First-principles data

We ran DFT (r2SCAN) on Hf2Zr2CN2 in I-4m2 (1 + 1 superlattice) and found that its E$_{f}$ is -1.43 eV/atom. We ran MS0 on Y$_{3}$ZrIr$_{2}$Rh$_{2}$ in P4/mmm, no. 123 (superlattice with a 4 + 4 repeat) (remark: doubtful: it includes the strain energy of another functional's geometry) and found that its E$_{f}$ is -0.81 eV/atom. We ran hybrid DFT (HSE06) on CoB in Pnma and found that its E$_{f}$ is -0.11 eV/atom. When Zr$_{3}$CuAuIn in Pmma, no. 51 (superlattice with a 2 + 2 repeat) is calculated with DFT (r2SCAN), the E$_{f}$ is -0.35 eV/atom. We ran DFT-PBEsol on HfSb2 in P4/nmm and found that its E$_{f}$ is -0.40 eV/atom. As measured, NbS2 (phase not stated) has a formation enthalpy of -356 kJ/mol (298.15 K). When 1T-niobium disulphide is calculated with rVV10, the E$_{f}$ is -1.15 eV/atom. When CsSbS$_{2}$ in R3m, no. 160 is calculated with RPA@r²SCAN, the E$_{f}$ is -0.80 eV/atom. We ran r²SCAN+rVV10 on cubic barium plumbate and found that its E$_{f}$ is -1.98 eV/atom. When NbMoIr$_{2}$Co$_{4}$ in Pm, no. 6 (superlattice with a 1 + 1 repeat) is calculated with DFT-PBEsol, the E$_{f}$ is -0.26 eV/atom. We ran optPBE-vdW on LaPt$_{4}$ in I4/mmm, no. 139 and found that its E$_{f}$ is -0.58 eV/atom. We ran DFT-PBEsol on LaAg$_{2}$Al$_{2}$ in I4/mmm, no. 139 and found that its E$_{f}$ is -0.37 eV/atom. When Zr$_{3}$Ti$_{3}$CN$_{2}$ in P31m, no. 157 (superlattice with a 1 + 1 repeat) is calculated with hybrid DFT (HSE06) (remark: doubtful), the E$_{f}$ is -1.09 eV/atom. We ran DFT (r2SCAN) on Ba$_{2}$La$_{4}$FeCo in R3m, no. 160 (superlattice with a 2 + 2 repeat) and found that its E$_{f}$ is 0.20 eV/atom. When GaBiAl$_{2}$O$_{6}$ in R3, no. 146 (superlattice with a 1 + 1 repeat) is calculated with MACE-MPA-0 (machine-learned potential), the E$_{f}$ is -2.32 eV/atom. When LaTaO4 in Cmc21 is calculated with SCAN+rVV10 (remark: doubtful: it includes the strain energy of another functional's geometry), the E$_{f}$ is -3.60 eV/atom. We ran SevenNet-l3i5 (machine-learned potential) on Zr$_{2}$Mn$_{2}$Zn$_{6}$CuHg in R3m, no. 160 (superlattice with a 1 + 1 repeat) and found that its E$_{f}$ is -0.08 eV/atom. We ran DFT-PBEsol on TiCo$_{2}$Pt in P4/mmm, no. 123 and found that its E$_{f}$ is -0.52 eV/atom. We ran DFT-PBEsol on V$_{2}$Ni$_{3}$Pd$_{3}$ in Pmmm, no. 47 (superlattice with a 1 + 1 repeat) and found that its E$_{f}$ is -0.23 eV/atom. We ran DFT-PBEsol on TaMoVCrC2 in Pm (1 + 1 superlattice) and found that its E$_{f}$ is -0.36 eV/atom. We ran hybrid DFT (HSE06) on HfPdNiZn in F$\bar{4}$3m, no. 216 (remark: doubtful: it includes the strain energy of another functional's geometry) and found that its E$_{f}$ is -0.57 eV/atom. We ran rMS-RPBEl on BeCu$_{2}$SiSe$_{2}$S$_{2}$ in Amm2, no. 38 (superlattice with a 3 + 3 repeat) (remark: doubtful: it includes the strain energy of another functional's geometry) and found that its E$_{f}$ is -0.35 eV/atom. When PdPtSi in P4/nmm, no. 129 is calculated with r²SCAN+rVV10, the E$_{f}$ is -0.66 eV/atom. When A15 Mo$_{3}$Sn in Pm$\bar{3}$n, no. 223 is calculated with TPSS (remark: doubtful: it includes the strain energy of another functional's geometry), the E$_{f}$ is 0.01 eV/atom. Experiment gives CoSi (FeSi type, P213) a formation enthalpy of -0.52 eV/atom. When cobalt monosilicide in Pnma, no. 62 is calculated with MACE-MPA-0 (machine-learned potential), the E$_{f}$ is -0.52 eV/atom. We ran r²SCAN+SOC on VMoGe4 in Cmme (2 + 2 superlattice) and found that its E$_{f}$ is -0.09 eV/atom. When BaSrAu$_{2}$P$_{2}$ in Pmm2, no. 25 (superlattice with a 2 + 2 repeat) is calculated with SevenNet-l3i5 (machine-learned potential), the E$_{f}$ is -0.86 eV/atom. We ran MS0 on LuScH2Br4 in P-3m1, trigonal ((2+2) SL) (remark: doubtful: it includes the strain energy of another functional's geometry) and found that its E$_{f}$ is -1.55 eV/atom. We ran mBEEF on TiCo$_{2}$AsP in P3m1, no. 156 (superlattice with a 3 + 3 repeat) (remark: doubtful: it includes the strain energy of another functional's geometry) and found that its E$_{f}$ is -0.61 eV/atom. When Ti$_{2}$FeCoNi$_{2}$GaAl in Pmm2, no. 25 (superlattice with a 1 + 1 repeat) is calculated with DFT (r2SCAN) (remark: doubtful: it includes the strain energy of another functional's geometry), the E$_{f}$ is -0.51 eV/atom. We ran PBEsol+D3 on BaLi$_{2}$O$_{2}$ in I4$_{1}$/amd, no. 141 (remark: doubtful: it includes the strain energy of another functional's geometry) and found that its E$_{f}$ is -1.98 eV/atom. When BaCuSb in P6$_{3}$/mmc, no. 194 is calculated with DFT (r2SCAN), the E$_{f}$ is -0.84 eV/atom. When MnWO4 (P2/c) is measured, the formation enthalpy is -1305 kJ/mol (monoclinic, 298 K). We ran DFT (r2SCAN) on hübnerite (manganese(II) tungstate) (remark: not the ground state) and found that its E$_{f}$ is -2.31 eV/atom.